BaCaTe2 (space group R-3m) | r2SCAN+rVV10 | theoretical E_g (direct) 2.49 eV